Calculated properties

PET-OMat-S (machine-learned potential) run on GdPt2Ge2 in P4/nmm finished: enthalpy of formation = -0.90 eV per atom
SOGGA run on Sc6NiZn5 in Cmmm (remark: doubtful: it includes the strain energy of another functional's geometry) finished: enthalpy of formation = -0.38 eV per atom
HSE06 hybrid DFT run on Ba2SrLu4O9 in R3 finished: enthalpy of formation = -3.35 eV per atom
WC run on Mg5Sc4 in I4/mmm finished: enthalpy of formation = -0.03 eV per atom
AM05 run on PtAl3 in Pnma (remark: doubtful: it includes the strain energy of another functional's geometry) finished: enthalpy of formation = -0.58 eV per atom
PET-OMAD-S (machine-learned potential) run on RbLiBr2 in Immm finished: enthalpy of formation = -1.74 eV per atom
rev-vdW-DF2 run on YInSe3 in R3m (remark: doubtful: it includes the strain energy of another functional's geometry) finished: enthalpy of formation = -1.19 eV per atom
optB88-vdW run on pyrite PdSe2 (remark: doubtful: it includes the strain energy of another functional's geometry) finished: enthalpy of formation = -0.21 eV per atom
WC run on wolframite-type MgMoO4 (remark: doubtful: it includes the strain energy of another functional's geometry) finished: enthalpy of formation = -2.34 eV per atom; vs lab value: MgMoO4 (monoclinic, C2/m): formation enthalpy = -1400.4 kJ/mol (298 K)
r2SCAN meta-GGA run on TiMo2AlC2 MAX phase finished: enthalpy of formation = -0.56 eV per atom
r2SCAN meta-GGA run on BaPdS2 in Cmcm finished: enthalpy of formation = -1.45 eV per atom
HSE06 hybrid DFT run on Ba2IrPdIn4 in Amm2 (remark: doubtful: it includes the strain energy of another functional's geometry) finished: enthalpy of formation = -0.59 eV per atom
MACE-MPA-0 (machine-learned potential) run on Sr2NiGe in R3m finished: enthalpy of formation = -0.41 eV per atom
DFT-LDA run on WNi4 in I4/m (remark: doubtful: it includes the strain energy of another functional's geometry) finished: enthalpy of formation = -0.14 eV per atom
r2SCAN meta-GGA run on Sc6P3Sb2Bi in C2/m finished: enthalpy of formation = -1.33 eV per atom
HSE06 hybrid DFT run on Ir2AuZn3 in P4/mmm (remark: doubtful: it includes the strain energy of another functional's geometry) finished: enthalpy of formation = -0.27 eV per atom